Calculated properties

Crystal & Symmetry & Case & Functional & Remark & Result \\
\hline
bromine–rhenium neutral-atom pair in isolation & - & lowest-energy state found, with respect to the isolated atoms & scalar-relativistic ωB97M-V & not checked against measurements; lacks spin-orbit coupling, which matters here & interaction energy (1.8 Å apart) 3.116 eV; interaction energy (2 Å apart) -0.939 eV; interaction energy (2.2 Å apart) -2.303 eV \\
bare W(110) & - & ordered monolayer of the alcohol C4H10O (R-OH → RO* + ½ H2, R = butyl), 4.04 molecules per nm², 2 per cell & r2SCAN+rVV10 on rev-vdW-DF2 geometries & not checked against measurements & reaction energy per molecule (from the uncoated surface and the gas, negative if favourable) -1.94 eV; work function of the uncoated surface 5.02 eV \\
amorphous InGaZnO_x (In/Ga/Zn molar ratio 5/1/3) & - & O atom (bonded to 3 In; 2.89 Å from the defect) at an O vacancy holding two H (charge +2; as one H on metal and a hydroxyl; the missing O was bonded to 3 In and 1 Zn; nearest metals In at 2.1 Å, In at 2.1 Å, In at 2.6 Å, Zn at 2.7 Å and In at 3.6 Å) & LAK on r2SCAN geometries & such values missed their lab check; a learned potential made the glass; includes a lasting rearrangement of the glass & quadrupole coupling C_Q of ¹⁷O 4.19 MHz \\
gaseous AsMe2 & - & - & PBE0-D3(BJ) & - & As-C distance (centre to ligand) 1.963 Å; intrinsic atomic orbital charge on the central As 0.34 e; Bader charge on the central As 0.58 e \\
lone tungsten atom on a free-standing one-layer 1H-WSe2 membrane with a small pore of two neighbouring missing Se columns & - & - & rev-vdW-DF2 on r2SCAN+rVV10 geometries & not checked against measurements; leaving the opening costs more & barrier to pass through the sheet from where it lands 1.11 eV \\
the reaction NH* → H* + N* on Rh(111) precovered with 13.9 F per nm² & - & 1.01 nm² cell & rev-vdW-DF2 & this method missed its lab check on clean surfaces' barriers & activation barrier from the adsorbed reactant 1.99 eV; energy of the transition state less that on the clean surface, both relative to the gas 2.32 eV \\
α-quartz GeO2 & P3121 & N on O's site, charge +1, spin 1, about C1 symmetry, nucleus: O with 2 Ge at 1.73 to 1.76 Å, 2.65 Å from the atom with the most spin & DFT-HSE06 & a lower, rearranged state exists & isotropic ¹⁷O hyperfine coupling a -10.7 MHz; axial ¹⁷O hyperfine coupling b (A∥ = a + 2b) -3.29 MHz; quadrupole coupling eQVzz/h of ¹⁷O -7.45 MHz; field-gradient asymmetry η 0.62; net spin on the atom (in its Voronoi cell) 0.039 electrons; net s spin on the atom (in its PAW sphere) 0.003 electrons \\
dissociation of SiHN(C(CH3)(NCH(CH3)2))(CH(CH3)2)* into iPr-amd* and SiH* on Ni-terminated δ-Ni2Si(100) (b < a < c setting) & - & iPr-amd: N,N'-diisopropylacetamidinate & optB88-vdW//rev-vdW-DF2 & not checked against measurements & reaction energy (each species adsorbed separately) -0.02 eV \\
GaInO4Zn & P2/m & pair made of W replacing In and antisite Zn on the Ga sublattice, ordered cation distribution, stable (not metastable) configuration for each charge state & DFT-HSE06 & not checked against measurements & change in formation energy at a hydrostatic volume change of -1.5% (charge +2, Fermi level at the valence band top) 151 meV; change in formation energy at a hydrostatic volume change of +1.5% (charge +2, Fermi level at the valence band top) -165 meV; change in formation energy at -2% biaxial strain in the (001) plane (charge +2, Fermi level at the valence band top) -371 meV; change in formation energy at +2% biaxial strain in the (001) plane (charge +2, Fermi level at the valence band top) 264 meV; change in formation energy at -1% strain under uniaxial stress along [100] (charge +2, Fermi level at the valence band top) -8 meV; change in formation energy at +1% strain under uniaxial stress along [100] (charge +2, Fermi level at the valence band top) -7 meV \\
amorphous Si3N4 with 4.3 F and 4.3 NH per nm² & - & etch step (*N)3SiF + HCl(g) → (*N)2SiClF + *NH (HCl breaking the Si-N back bond), at the Si that starts bonded to F at 1.58, N at 1.73, N at 1.77 and N at 1.80 Å, whose 1.77 Å bond breaks, 1.16 nm² cell & HSE06-D3(BJ)//r2SCAN+rVV10 & its edge-sharing tetrahedra may be unusually reactive; one patch of a glass that a learned potential made; one site of one small amorphous model; the surface is metastable, as it has a lower form & theoretical gap of the thin slab with its surface states (with the products adsorbed) 4.93 eV \\
ZrO2 in the amorphous state & - & one H2 molecule & transition-state theory on PBE0-D3(BJ) on r2SCAN+rVV10 geometries & not checked against measurements; a learned potential made the glass; for the intact gas, which may also react with the glass; uncertain by an order of magnitude or more; a real film may be far more permeable; in some cells the gas reacts beyond the saddle, or a lower path may be missing & log10 of the permeability in mol/(m s Pa) (dilute gas, 25 °C, median over 5 cells) -49.4; log10 of the permeability in mol/(m s Pa) (dilute gas, 200 °C, median over 5 cells) -36.2; log10 of the permeability in mol/(m s Pa) (dilute gas, 400 °C, median over 5 cells) -29.6 \\
amorphous In-Ga-Zn oxide (In:Ga:Zn = 4:1:1) & - & O atom (bonded to 2 In and 1 Ga; 3.78 Å from the defect) at interstitial H (charge +1; as a hydroxyl; nearest metals In at 2.7 Å, In at 2.7 Å, In at 2.8 Å, In at 3.0 Å and In at 3.1 Å) & DFT-r2SCAN & not checked against measurements; a learned potential made the glass; the structure isn't a minimum in HSE06; includes a lasting rearrangement of the glass; without the cell's charged background, about 0.2 eV higher per unit of positive charge; with the core hole its sign may differ & initial-state O 1s binding-energy shift (relative to its element's mean in the defect-free film) 0.33 eV; initial-state O 1s binding-energy shift (relative to the same atom without the defect) 0.07 eV \\